Calculated properties

formula; space group; system; theory; remark; result
SrFeBi2O6; R3, rhombohedral; +3% uniaxial strain along [0001]; r2SCAN; -; avg. transverse strain εT -0.816 %
In2S2Se; R-3m; -; optB88-vdW; -; average volume per atom 24 Å³/atom
Sr2GaSiAs; P2_1/m, monoclinic; -; r2SCAN; -; "calculated density 3.949 g/cc; ⟨dNN⟩ 2.655 angstrom; unit cell dimension a 7.609 angstrom; unit-cell edge length b 4.242 angstrom; c 9.523 angstrom; cell angle beta (conventional cell) 107.8 °"
Ga3Al5N7P; P3m1; -; PET-MAD-S 1.6 (machine-learned potential); -; heat of formation -1.1 eV per atom
Mn4Ru8SbAs3; Pm-3m, cubic; -0.75% uniaxial strain along [001]; r2SCAN; -; average volume per atom 14 Å³/atom
Sr2Ca2SiGe; Imma, orthorhombic; +1.5% biaxial strain in the (001) plane; HSE06; -; calculated band gap 1.0 eV
InGa4AlN6; P3, trigonal; -; HSE06; -; calculated band gap 3.0 eV
NiSbSn; R-3m, rhombohedral; -1.5% biaxial strain in the (0001) plane; LDA; -; near-Fermi-level density of states (DOS, window half-width ≈ 0.2 eV) 0.551 states/eV per atom
TaNbS4; Cm; -; vdW-DF-cx; doubtful: it includes the strain energy of another functional's geometry; heat of formation -1.4 eV per atom
PbSi5; Fmm2, orthorhombic; -2% uniaxial strain along [100]; SevenNet-0 (machine-learned potential); -; average volume per atom 25 Å³/atom
Hf2MoWO10; Pm, monoclinic; -0.5% biaxial strain in the (001) plane; HSE06@PBE; -; calculated lowest direct bandgap 2.821 eV
Mo3Zn; Pm-3n, cubic; -; PBEsol; -; "near-Fermi-level density of states (DOS, window half-width ≈ 0.2 eV) 0.656 states/eV per atom; shear modulus (VRH average) 112.5 GPa; Hill-averaged Young's modulus 292.6 GPa; second-order elastic constant C11 446.0 GPa; second-order elastic constant C12 143.8 GPa; second-order elastic constant C44 92.22 GPa"
Ti2TaMoGe2; Pmc2_1, orthorhombic; on the lattice of Hf2TaMoGe2; r2SCAN; -; "⟨dNN⟩ 2.651 angstrom; mean distance between the Ti site and its first-shell neighbors 2.890 angstrom"
Sn2Te2Se; Cmc2_1, orthorhombic; -1.5% uniaxial strain along [100]; r2SCAN; -; near-Fermi-level density of states (DOS, window half-width ≈ 0.2 eV) 0.457 states/eV per atom
PuIn2; Cmmm, orthorhombic; +2.25% biaxial strain in the (100) plane, other dimensions held; HSE06; not the ground state; magnetization M 0.0 μB per atom
SiCl2F3I; Cmce, orthorhombic; at 1 GPa; HSE06+D3(BJ); -; calculated band gap 3.4 eV
KLiZn3O4; Cm, monoclinic; +1.5% biaxial strain in the (001) plane, other dimensions held; HSE06; -; calculated lowest direct bandgap 3.259 eV
Ca2RuO4; Cmce; at 12 GPa; PBEsol; -; magnetization M 0.1 μB per atom
Ti3TaCo4Ge4; Pmm2, orthorhombic; -; MACE-MPA-0 (machine-learned potential); -; heat of formation -0.3 eV per atom
CoCu4Ag4; I4/mmm; -; PBEsol; not the ground state; lowest ω_opt(Γ) (< 0 if imaginary) 87.35 cm⁻¹
In2BSbAs2; Imm2, orthorhombic; +0.5% uniaxial strain along [100]; r2SCAN; -; "unit cell dimension a 4.059 angstrom; unit-cell edge length b 4.070 angstrom; c 18.19 angstrom; calculated density 5.661 g/cc; ⟨dNN⟩ 2.463 angstrom; shortest As–neighbor distance in the first coordination shell 2.308 angstrom"
MgIn2Se4; Fd-3m; -; mBEEF; doubtful: it includes the strain energy of another functional's geometry; energy relative to the R-3m phase 50.88 meV per atom
CaMn2Sb2; P-3m1, trigonal; +1% biaxial strain in the (0001) plane; r2SCAN; not the ground state; magnetization M 1.7 μB per atom
CoNiAgSb4; C2/m, monoclinic; +0.5% biaxial strain in the (010) plane; PET-OMat-S (machine-learned potential); -; "total energy per atom referenced to zero strain 0.366 meV per atom; mean in-plane normal stress in the tension-positive convention 0.536 GPa"